{"compound": "Ca3La3Sn4", "space_group": "Amm2", "system": "Zr substituting for La (site 1 of 2), 1 in 9", "method": "r²SCAN+D3(BJ)+SOC", "electronic density of states near the Fermi level (within about 0.4 eV) [states/eV per atom]": 0.550}
{"compound": "Br1 I2 Na3(1 1 0) surface", "space_group": "I4/mmm, #139", "system": "15.7 Å film", "method": "WC", "CBM depth below vacuum [eV]": 2.43}
{"compound": "Cl1 Hf1 S2 Tl1(1 0 0) surface", "space_group": "P21/m, #11", "system": "16.0 Å film", "method": "DFT-HSE06", "CBM depth below vacuum [eV]": 3.75}
{"compound": "Al3 Mn2 Ni1(1 0 1) surface", "space_group": "P4/mmm, #123", "system": "8.0 Å film", "method": "DFT (LDA)", "electronic density of states near the Fermi level (within about 0.2 eV) [states/eV per atom]": 0.641, "spin polarization near the Fermi level [%]": -12.19, "maximum spin magnetic moment on a single atom [μB]": 3.405}
{"compound": "Al2 As1 Ga3 N3 Sb1", "space_group": "Cm, #8", "method": "DFT-HSE06", "calculated electronic band gap [eV]": 0.00}
{"compound": "W2RhAl5", "space_group": "P4/mmm", "system": "neutral Al-on-Rh antisite, 32-atom cell, from the pure elements", "method": "DFT-PBEsol", "remark": "doubtful", "formation energy [eV]": -0.84}
{"compound": "Mn1 Na1 O4 Rb2(0 1 0) surface", "space_group": "P21/m, #11", "system": "5.9 Å film", "method": "HSEsol", "maximum spin magnetic moment on a single atom [μB]": 1.632}
{"compound": "Al2 Ba1 Pt1", "space_group": "Cmcm, #63", "method": "DFT-r2SCAN", "unit-cell parameter a [Å]": 4.282, "lattice parameter b [Å]": 12.44, "c [Å]": 7.350, "mass density [g/cm³]": 6.554, "average nearest-neighbor distance [Å]": 2.728, "smallest interatomic separation [Å]": 2.546}
{"compound": "HfSn2GeO8", "space_group": "Immm", "method": "DFT-PBEsol", "static ε_r": 19.0}
{"compound": "As4 Be1 Mg1 Sn2", "space_group": "I-4, #82", "method": "r²SCAN+D3(BJ)", "remark": "doubtful", "average electron effective mass [m_e]": 0.10}
{"compound": "Rh3 Sc1 Y2(1 1 0) surface", "space_group": "P4/mmm, #123", "system": "9.3 Å film", "method": "MS1", "electronic density of states near the Fermi level (within about 0.2 eV) [states/eV per atom]": 0.638}
{"compound": "K2ThAu2Te4", "space_group": "C2/m", "system": "(100) surface, 8.1 Å film", "method": "HSEsol", "calculated electronic band gap [eV]": 1.03}